Formula, Symmetry, Case, Theory, Remark, Result
hexacoordinate site on the (01-12) face of GaF3, -, "reaction Ga(OCH3)2* + F* + Si(CH3)3(OCH3)(g) → Ga(OCH3)3* + SiF(CH3)3(g) at a top Ga atom (originally bonded to 6 F), 2.01 nm² cell", r²SCAN+rVV10, not checked against measurements; a state may be metastable, ΔE_uptake of the ligand -0.19 eV
the aqueous cleavage of the Si-Ge bond of SiH2(OH)-GeH3 (a cluster model of SiGe) by water (helped by NH3), -, "3 further explicit waters, etchant at 1 mol/L, associative path", PBE0-D3(BJ)/SMD//B3LYP-D4, this method missed its lab check, ΔGPC relative to isolated reactants (T = 25 °C) -52.3 kJ mol⁻¹
4H-SiC, -, "Ga_{Si}-Cl_{C} pair, 4H polytype, charge 0, on the Si site with 4 C at 1.89 to 1.90 Å and the C site with 4 Si at 1.88 to 1.90 Å", r2SCAN meta-GGA, such values missed their lab check; the frozen core may make Si's shifts 10 to 20% too large, "initial-state Si 2p core-level binding-energy shift relative to the perfect crystal (single atom 2.8 Å from the defect center, lower value of the 2 inequivalent sites at that distance) 0.93 eV; Si 2p BE(defective) − BE(pristine), initial state only, single atom, higher-valued of 2 kinds of site at 2.8 Å from the defect centre 1.00 eV; initial-state Si 2p core-level binding energy shift relative to the pristine crystal for an atom 3.1 Å from the defect center -0.58 eV; initial-state Si 2p core-level binding-energy shift relative to the perfect crystal, averaged over 3 atoms 3.8 Å from the defect center -0.03 eV"
amorphous In-Zn oxide (In:Zn = 1:5), -, "Zn atom (bonded to 4 O; 3.79 Å from the defect) at interstitial H (charge -1; as H on metal; nearest metals Zn at 1.7 Å, Zn at 1.7 Å, Zn at 1.7 Å, Zn at 3.3 Å and Zn at 3.4 Å)", HSE06 on r²SCAN geometries, such values missed their lab check; a learned potential made the glass; usually not the lowest form at this charge, zinc-67 quadrupolar coupling C_Q 22.3 MHz
Al(CH3)_ad on the RhAl(110) facet terminated by both Al and Rh in the presence of 15.8 preadsorbed aluminum atoms per nm², -, 1.01 nm² cell, rev-vdW-DF2, the surface itself rearranges, Bader net charge Q_ads 0.41 e; Δφ on adsorption -0.11 eV; highest adsorbate normal-mode frequency (harmonic approximation) 3019 cm-1
protonolysis reaction VOCl3(g) + H2O2(g) → VO(OOH)Cl2(g) + HCl(g), -, -, PBE0-D3(BJ)//ωB97X-D3(BJ), the same calculation in ωB97M-V missed its lab check on activation energies, "ΔH‡ (298 K, singlet path, vs. separated reactants) 41.5 kJ mol⁻¹"
TiN(111) terminated by a full NH layer at the next N lattice sites, -, "reaction N-H* + AlMe2(OiPr) → N-AlMe(OiPr)* + CH4 (first ligand exchange), 0.93 nm² cell", transition-state theory on r²SCAN+rVV10, this method missed its lab check on barriers, "log10 k (s⁻¹) for barrier crossing from the adsorbed state, 100 °C 2.7; log10 k (s⁻¹) for barrier crossing from the adsorbed state, 200 °C 4.8; log10 k (s⁻¹) for barrier crossing from the adsorbed state, 300 °C 6.1; log10 k (s⁻¹) for barrier crossing from the adsorbed state, 400 °C 7.1"
monoclinic HfO2(010) film with Mo(110) top and bottom electrodes and 5.6 × 10¹⁴ cm⁻² of extra oxygen, -, Mo atom (bonded to 1 H at 1.84 Å and 10 Mo at 2.63 to 3.17 Å; bonded to the added H; 2.0 Å into the electrode from the electrode's outer plane) at interstitial H (3.3 Å into the electrode from the electrode's outer plane) in a stack, PBEsol ΔSCF on r²SCAN geometries, atoms' shifts narrowly missed their lab check; one small model of the interface, "XPS binding-energy shift of Mo 3d from the same atom's defect-free value -0.01 eV; Mo 3d binding-energy shift excluding final-state screening, vs. the same atom with no defect 0.02 eV; Mo 3d ΔBE, final-state part (with defect minus without, same atom) -0.03 eV"
amorphous In-Zn oxide (In:Zn = 5:1), -, "In atom (bonded to 5 O; 3.90 Å from the defect) at an O vacancy holding two H (charge 0; as two H on metals; the missing O was bonded to 3 In; nearest metals In at 2.0 Å, In at 2.1 Å, In at 2.2 Å, In at 3.3 Å and Zn at 3.3 Å)", r2SCAN meta-GGA, "such values missed their lab check, which had only other elements; a learned potential made the glass", indium-115 quadrupolar coupling C_Q 238 MHz; asymmetry parameter of the nuclear quadrupole interaction 0.56
MgZn7Se8, "F-43m, cubic", "Ru_{Zn}, an ordered alloy, on the 4b site with 4 Se neighbours at a mean 2.47 Å", G0W0@r²SCAN + r²SCAN relaxation energies, less sure for a partly filled d or f shell; the host's gap may be too narrow; not converged with the cell's size; not checked against measurements, (2+/1+) level relative to the valence band maximum 0.83 eV
vitreous SrTiO3, -, "reaction Sr-O + NH3 → Sr-NH2 + H-O of one molecule with one Sr-O bond, at one 2.79 Å bond picked as typical, with the attacked Sr bonded to 8 O, and the leaving O to 3 Ti and 2 Sr at angles of 75°, 83°, 88° and 161° to the bond", r²SCAN+rVV10, a learned potential made the glass; other bonds change too, zero-point vibrational energy correction for the pre-reactive complex with respect to the separated molecule and glass 0.14 eV
amorphous GaZnO_x (Ga/Zn = 5/1), -, "O atom (bonded to 2 Ga and 1 Zn; 3.00 Å from the defect) at an O vacancy holding one H (charge -1; as H on metal; the missing O was bonded to 3 Ga; nearest metals Ga at 1.8 Å, Ga at 1.8 Å, Ga at 1.9 Å, Zn at 3.6 Å and Ga at 3.6 Å)", HSE06 on r²SCAN geometries, such values missed their lab check; a learned potential made the glass; metals trap two of the electrons, oxygen-17 quadrupolar coupling C_Q 5.94 MHz
cubic Sc2O3, Ia-3, "F on O's site next to interstitial H, charge 0, C1 symmetry, local vibrational mode: the 2nd highest of 3", HSE06 at r²SCAN's lattice, -, "ω_harm (80-site cell, 1 k-point) 1299 cm-1"
layered hexagonal (held flat) Zn0.67Mg0.33O with uncompensated vacancies on 4.17% of the O sites, -, "stress-free, one quasi-random Zn32Mg16O46 cell", DFT-LDA, not checked against measurements, relative energy with respect to the wurtzite phase 61.2 meV per formula unit
CoSi2, "Fm-3m, cubic", "P interstitial migration, at rest P takes a site of Co and pushes that atom out, at the highest saddle for diffusion in three dimensions, P next to 3 Si and 3 Co, host Si displaced off the lattice sites", r2SCAN meta-GGA, -, shortest P-Si interatomic distance 2.04 angstrom; shortest P-Co interatomic distance 2.08 angstrom; d(P–V_Si) with the vacancy at the nearest ideal Si site 1.09 angstrom
gas-phase dissociative ionization e⁻ + NbF5(NCMe) → NbF5 + MeCN⁺ + 2 e⁻, -, NCMe: acetonitrile, B2GP-PLYP-D3(BJ)//ωB97X-D3(BJ), not checked against measurements, "Eth (thermochemical, 0 K) 12.97 eV"